| Formula | System | Functional | Remark | Result |
|---|---|---|---|---|
| clean (-111) face of ZrO<sub>2</sub> in the monoclinic phase | etch step CH2F2(g) → CH2F (on 1 O) + F (on 1 Zr) (CH2F2 breaking its C-F bond), 1.33 nm² slab model | HSE06-D3(BJ)//r2SCAN+rVV10 | not checked against measurements | E<sub>act</sub> (adsorbed reactants → TS) 1.56 eV; energy of the transition state with respect to the infinitely separated reactants 0.86 eV; reverse barrier 2.97 eV; overall forward barrier (maximum energy rise between any two states in reaction order) 1.56 eV |
| Cl/Si(110) | reaction SiH3(g) + Cl* → SiH3Cl(g) (abstraction by a radical) at a surface Si atom, lateral cell area of 1.25 nm² | HSE06-D3(BJ)//r2SCAN+rVV10 with a CCSD(T) cluster correction | r2SCAN+rVV10 missed its lab check on barriers; a barrierless path may exist; includes the strain of a crowded layer | barrier height referenced to the adsorbed state 0.23 eV; E<sub>TS</sub> − E(separated reactants) 0.06 eV; reverse barrier height with respect to the products in their adsorbed state 1.43 eV; energetic span δE, max(E<sub>j</sub> − E<sub>i</sub>) with state j after state i, desorption included 0.32 eV |
| (100)-(2×1) Si<sub>0.5</sub>Ge<sub>0.5</sub> with one H on each dimer atom | etch step (*Ge)(*GeH)(*Si)SiH + HF(g) + HF(g) → (*Ge)(*GeH)(*Si)SiF + HF(g) + H2(g) (HF replacing H, with a second HF as the proton's relay), site with one Si atom initially bonded to one H (1.49 Å), one Si (2.36 Å) and two Ge (2.40, 2.45 Å), 1.22 nm² surface cell | RPBE//r2SCAN+rVV10 | r2SCAN+rVV10 missed its lab check on barriers; one random arrangement of the alloy | E(TS) − E(adsorbed state) 1.17 eV; E<sub>TS</sub> − E<sub>separated</sub> reactants 1.15 eV; energy barrier of the back reaction from the adsorbed products 2.05 eV |
| F-terminated α-cristobalite SiO<sub>2</sub>(101) (4.9 F nm⁻²) | etch step (*O)SiF3 + HF(g) + HF(g) → *OH + HF(g) + SiF4(g) (HF breaking the last Si-O back bond, with a second HF as the proton's relay; once the site has reacted with 2 HF), 1.63 nm² slab model | HSE06-D3(BJ)//r2SCAN+rVV10 | r2SCAN+rVV10 missed its lab check on barriers; a lower adsorbed state, with the proton already passed, may exist | E<sub>act</sub> (adsorbed reactants → TS) 1.38 eV |
| OH-terminated amorphous InGaZnO<sub>4</sub> (6.9 OH/nm²) | reaction O-Zr(NMe2)3* + H2O → O-Zr(NMe2)2(OH)* + HNMe2 (co-reactant's ligand exchange; following O-H* + Zr(NMe2)4 → O-Zr(NMe2)3* + HNMe2; the grafted Zr is bonded to one O and one OH of the surface), lateral cell area of 1.16 nm² | r2SCAN+rVV10 | this method missed its lab check on barriers; a higher saddle may lie on the way; a lower path may exist; one patch of a glass that a learned potential made | barrier height referenced to the adsorbed state 0.73 eV; E<sub>TS</sub> − E(separated reactants) -0.35 eV; reverse barrier height with respect to the products in their adsorbed state 1.05 eV |
| clean germanium (001) surface with a 2×1 reconstruction | reaction BH3(g) → BH2* + H* (dissociative adsorption; BH2 goes to the Ge atom and H to the Sn atom) at neighbouring atoms of two dimers in one row (bare Ge and bare Sn), lateral cell area of 2.56 nm² | RPBE//r2SCAN+rVV10 | r2SCAN+rVV10 missed its lab check on barriers; a higher saddle may lie on the way | barrier height referenced to the adsorbed state 1.01 eV; E<sub>TS</sub> − E(separated reactants) 0.14 eV; reverse barrier 0.25 eV |
| 4H-SiC(0001), with one OH on each top Si atom | reaction Mo(CO)6 → Mo(CO)5* + CO, 0.98 nm² cell | rev-vdW-DF2//r2SCAN+rVV10 | r2SCAN+rVV10 missed its lab check on barriers; on the hexagonally stacked one of this polytype's two terraces | surface reaction barrier starting from the adsorbed state 1.51 eV; energy of the transition state with respect to the separated reactants 1.20 eV |
| NH<sub>2</sub>/NH-terminated β-Si<sub>3</sub>N<sub>4</sub>(0001) (6.0 NH<sub>2</sub> nm⁻², 6.0 NH nm⁻²) | reaction N-InMe2* + NH3 + NH3 → N-InMe(NH2)* + CH4 + NH3 (co-reactant's ligand exchange; following N-H* + InMe3 → N-InMe2* + CH4; the grafted In is bonded to one N and two NH2 of the surface), lateral cell area of 1.50 nm² | ωB97M-V//r2SCAN+rVV10 | r2SCAN+rVV10 missed its lab check on barriers | barrier height referenced to the adsorbed state 1.51 eV; E<sub>TS</sub> − E(separated reactants) 0.77 eV; reverse barrier height with respect to the products in their adsorbed state 1.95 eV |
| bare copper(100) | reaction BuSH → SBu* + H* (by S-H scission; BuSH = butanethiol), slab cell with a surface area of 1.01 nm² | rev-vdW-DF2//r2SCAN+rVV10 | r2SCAN+rVV10 missed its lab check on barriers | surface reaction barrier starting from the adsorbed state 0.41 eV; energy of the transition state with respect to the separated reactants -0.59 eV |
| α-AlF<sub>3</sub>(01-12) with one extra AlF<sub>3</sub> formula unit | ligand transfer F* + SiCl(CH3)3 → Cl* + SiF(CH3)3, which hands Cl to the added Al atom (originally bonded to 5 F), A = 1.92 nm² per surface cell | rev-vdW-DF2//r2SCAN+rVV10 | r2SCAN+rVV10 missed its lab check on barriers; the barrier may be largely the molecule's release from another site | E(TS) − E(adsorbed state) 1.71 eV; E<sub>TS</sub> − E<sub>separated</sub> reactants 0.75 eV; energy barrier of the back reaction from the adsorbed products 1.28 eV; highest overall barrier between any state and a later state, with the desorption step counted 1.71 eV |
| NH<sub>2</sub>/OH/NH-terminated amorphous Si<sub>2</sub>N<sub>2</sub>O (1.7, 3.4 and 3.4 groups/nm², respectively) | reaction N-H* + AsH3 → N-AsH2* + H2, slab cell with a surface area of 1.18 nm² | ωB97M-V//r2SCAN+rVV10 | r2SCAN+rVV10 missed its lab check on barriers; its edge-sharing tetrahedra may be unusually reactive; one patch of a glass that a learned potential made; the slab has a lower form | surface reaction barrier starting from the adsorbed state 2.39 eV; energy of the transition state with respect to the separated reactants 2.04 eV |
| hydroxylated monoclinic HfO2(-111), with 2.3 terminal OH and 2.3 bridging OH per nm² | reaction O-H* + O-Hf(NEtMe)3* → (O)2Hf(NEtMe)2* + HNEtMe (later ligand exchange; following O-H* + Hf(NEtMe)4 → O-Hf(NEtMe)3* + HNEtMe; the grafted Hf is bonded to two O of the surface), 1.31 nm² cell | HSE06-D3(BJ)//r2SCAN+rVV10 | r2SCAN+rVV10 missed its lab check on barriers; a higher saddle may lie on the way | barrier height 1.22 eV; reverse barrier height with respect to the products in their adsorbed state 0.48 eV; energetic span δE, max(E<sub>j</sub> − E<sub>i</sub>) with state j after state i, desorption included 1.60 eV |